{"formula": "Ga3PSb2", "sg": "Pmm2, no. 25", "case": "point defect As(Sb) (site 3 of 3), 1-in-8 replacement", "xc": "DFT-r2SCAN", "lattice constant a [Å]": 4.148, "lattice constant b [Å]": 12.45, "lattice constant c [Å]": 5.861, "mean distance from the doped site to its 4 nearest neighbours [Å]": 2.499, "change in volume per atom [%]": -1.864}
{"formula": "Nb2WTiSi4", "sg": "Pmm2, no. 25", "case": "point defect Ta(W), 1-in-4 replacement", "xc": "optPBE-vdW", "remark": "doubtful: it includes the strain energy of another functional's geometry", "substitution energy [eV]": -0.55}
{"formula": "CdZn4Se3Te2", "sg": "Imm2, no. 44", "case": "(010) surface, 6.3-Å-thick slab", "xc": "N12-SX", "ionization potential [eV]": 5.34}
{"formula": "Ag5In3", "sg": "Cmmm, no. 65", "case": "point defect Pt(Ag) (site 1 of 3), 1-in-20 replacement", "xc": "DFT-PBEsol", "remark": "doubtful", "substitution energy [eV]": -0.49}
{"formula": "Mg8MnNi15", "sg": "R-3m, no. 166", "xc": "DFT-r2SCAN", "lattice constant a [Å]": 9.613, "lattice constant c [Å]": 11.68}
{"formula": "CaCu3S3", "sg": "R-3", "case": "Pb substituting for Ca, 1 in 4", "xc": "r²SCAN+SOC", "density of states within about 0.4 eV of the Fermi level [states/eV per atom]": 0.600}
{"formula": "Ta3Mo3S5NSe6", "case": "sheet, close pair", "xc": "mBEEF", "remark": "doubtful: it includes the strain energy of another functional's geometry", "interaction energy of the pair (negative for attraction) [eV]": -0.744}
{"formula": "HfPt2NiSi4", "sg": "Pm, no. 6", "xc": "DFT-r2SCAN", "density of states within about 0.4 eV of the Fermi level [states/eV per atom]": 0.330}
{"formula": "MgCd2Zn3S6", "sg": "P3m1, no. 156", "xc": "DFT-r2SCAN", "lattice constant a [Å]": 3.944, "lattice constant c [Å]": 19.54}
{"formula": "CaNi2Cu4", "sg": "I4/mmm, no. 139", "xc": "DFT-PBEsol", "density of states within about 0.2 eV of the Fermi level [states/eV per atom]": 0.569, "shear modulus (Hill average) [GPa]": 52.14, "Young's modulus (Hill average) [GPa]": 137.9, "elastic constant C11 [GPa]": 180.8, "elastic constant C12 [GPa]": 126.0, "elastic constant C13 [GPa]": 76.99}
{"formula": "TaTi2O6", "sg": "P42/mnm, no. 136", "case": "(001) surface, 8.9-Å-thick slab", "xc": "DFT-PBEsol", "surface energy [J/m2]": 1.22}
{"formula": "Zr3Pd5", "sg": "P4/mmm, no. 123", "xc": "BEEF-vdW", "remark": "doubtful: it includes the strain energy of another functional's geometry", "formation energy [eV/atom]": -0.70}
{"formula": "Ba4Te2PS7", "sg": "Cm, no. 8", "case": "intermediate defect pair", "xc": "DFT-PBEsol", "remark": "doubtful: the reference from which the result counts may be unsound", "interaction energy of the pair (negative for attraction) [eV]": -0.856}
{"formula": "GdBiS3", "sg": "Cm, no. 8", "xc": "DFT-PBEsol", "volume [Å³/atom]": 28.4}
{"formula": "SrYZn2Ga2", "sg": "C2/m, no. 12", "xc": "BEEF-vdW", "density of states within about 0.4 eV of the Fermi level [states/eV per atom]": 0.398}
{"formula": "MgGa4O7", "sg": "C2/c, no. 15", "case": "point defect Zn(Mg), 1-in-4 replacement", "xc": "PBEsol0", "calculated widest gap near the Fermi level [eV]": 5.052, "calculated gap between filled and empty levels [eV]": 5.052}